Calculated properties

Q: What does r²SCAN give for FeY (I41/amd, no. 141)?
A: The volume is 22.1 Å³/atom.